Calculated properties

## LaInTe2 (lanthanum indium telluride) (R-3m, rhombohedral)
HSE06 results
calculated Eg: 0.81 eV

## A-site-ordered perovskite Mn4Cu3CaO12
r2SCAN+U results
D_calc: 5.72 g/cc
decomposition energy ΔEd (compound minus competing phases): -2 meV atom⁻¹

## Li5PrO4 (I-4), permittivity: PBEsol
an optimally tuned hybrid (PBE-based, from PBEsol's permittivity) results
remark: 4f levels left out
calculated smallest vertical gap minus fundamental gap at the optimally tuned hybrid level: 0.31 eV
tuned fraction of short-range exact exchange: 29.3 %
WF spread Ω for the orbital used to tune the hybrid: 1.26 Å²

## Li3FeN2 (Ibam), double counting: following, kelvin: 600
PBEsol+DMFT at 600 K results
magnetic-ion contribution to the states at the poorer edge of the DMFT gap (0 if there is no gap or a wide band sets it): 42 %

## Na2CeAs2 (sodium cerium arsenide) (P-3m1, trigonal)
r2SCAN+rVV10 results
ΔHf: -0.96 eV per atom

## BaCo3O4 (P2/m)
r2SCAN+U results
ΔHf: -1.55 eV per atom

## KAgC2O5 (C2/c)
r2SCANh results
ΔHf: -1.34 eV per atom

## Mo-Pt compound MoPt3 (Pmmn, orthorhombic)
r²SCAN results
D_calc: 18.61 g/cc
decomposition energy ΔEd (compound minus competing phases): 18 meV atom⁻¹
cohesive energy Ec: 5.97 eV per atom
D(EF): 0.71 per eV per atom

## Tm2O3 (thulium oxide) (C2/m, monoclinic)
r²SCAN results
remark: 4f moments left out
net spin moment: 0.00 Bohr magnetons per atom

## ThNiAl2Si (thorium nickel aluminum silicide) (I4mm, tetragonal)
r²SCAN results
volume per atom: 17.7 A^3/atom

## ordered Ba0.5Ca0.5MnO3 (P31c, trigonal)
r²SCAN results
ΔHf: -2.55 eV per atom

## VSbO4 (I41md)
PBE results
ΔHf: -1.76 eV per atom

## RaCo2ThO6 (radium cobalt thorium oxide) (P4/mmm, tetragonal), NSP calculation
r²SCAN results
ΔHf: -2.36 eV per atom

## GaCsSi2S6 (P1, triclinic)
PBE results
ΔHf: -0.86 eV per atom

## BeHCl (C2221)
r2SCAN+rVV10 results
volume per atom: 13.4 A^3/atom

## Cu2Gd2As3O (P4/nmm, tetragonal)
r2SCAN+rVV10 results
ΔHf: -1.42 eV per atom

## cubic PbF2
r²SCAN results
D_calc: 7.85 g/cc
cohesive energy Ec: 4.08 eV per atom
experimental value: density 7.763 g/cm³ (fluorite, single crystal, 291 K); PbF2 (phase not stated): cohesive energy 3.51 eV per atom (heats of formation)

## NdTeI (Pmmn)
PBE results
remark: 4f moments left out
net spin moment: 0.00 Bohr magnetons per atom

## CaFe2O2S2 (P21/c)
r²SCAN results
D_calc: 3.25 g/cc
cohesive energy Ec: 4.89 eV per atom

## Rb2MnI4 (P21/m)
r2SCAN+U results
remark: the magnetic order is undecided
net spin moment: 0.00 Bohr magnetons per atom

## LiYF4 (I41/a)
r2SCAN+rVV10 results
D_calc: 4.05 g/cc
decomposition energy ΔEd (compound minus competing phases): 1 meV atom⁻¹
cohesive energy Ec: 5.68 eV per atom
experimental value: density 3.968 g/cm³

## YCuSn (P63mc)
PBE results
volume per atom: 21.8 A^3/atom

## CoTiAs2O6 (P-31c)
r2SCAN+U results
ΔHf: -1.92 eV per atom

## NiTe3 (nickel telluride) (P-3m1, trigonal), NSP calculation
r²SCAN results
volume per atom: 24.7 A^3/atom

## Sc-Os-Cu-Be compound Sc3Os3Cu2Be (Imm2, orthorhombic)
r²SCAN results
calculated Eg: 0.00 eV

## TlCuZrTe3 (thallium copper zirconium telluride) (Cmcm, orthorhombic)
r2SCAN+rVV10 results
bulk modulus B: 37 GPa

## TlRa2PaO6 (thallium radium protactinium oxide) (R-3, rhombohedral)
r²SCAN results
volume per atom: 17.2 A^3/atom

## BaMnCoAs2 (P4/mmm)
r²SCAN results
largest local moment: 3.89 μ_B
magnetic polarization J: 0.08 T
magnitude of the spin polarization at the Fermi level: 19 %
energy gain of the FM state over the most stable alternative spin configuration: -232 meV per magnetic atom

## bowieite (Rh2S3)
r²SCAN results
D_calc: 6.37 g/cc
cohesive energy Ec: 4.57 eV per atom
experimental value: density 6.4 g/cm³ (orthorhombic), cohesive energy 4.61 eV per atom

## CaY2O4 (calcium yttrium oxide) (Fd-3m, cubic)
r²SCAN results
volume per atom: 15.8 A^3/atom

## Li2BiInF6 (lithium bismuth indium fluoride) (C2221, orthorhombic)
r²SCAN results
net spin moment: 0.00 Bohr magnetons per atom

## NaMg4As3 (sodium magnesium arsenide) (R-3m, rhombohedral)
HSE06 results
calculated Eg: 1.66 eV